[LAK] Hf₂CN [I4₁/amd, no. 141]: DOS within ~0.2 eV of E_F = 0.202 states/eV per atom
[r²SCAN] Ti₃Si [I4/mmm, no. 139], with the lattice vectors of Ti₃Ge: DOS within ~0.2 eV of E_F = 0.826 states/eV per atom, mean Fermi speed = 2.779 10⁵ m/s, isotropically averaged Drude plasma energy = 3.619 eV, intraband plasma frequency ω_p (E ∥ ab) = 3.864 eV, ħω_p,c = 3.069 eV, ρ_0λ averaged over transport directions = 13.05 10⁻¹⁶ Ω m²
[r2SCAN+rVV10] Cu₂Pd₃Mg [P3̄m1, no. 164]: DOS within ~0.2 eV of E_F = 0.208 states/eV per atom
[r²SCAN] Cr3Si-type Nb₃Si, -0.5% strain applied along the [110] axis: DOS within ~0.2 eV of E_F = 1.284 states/eV per atom, strain energy E_s = 0.215 meV per atom, uniaxial tensile stress (negative in compression) = -0.925 GPa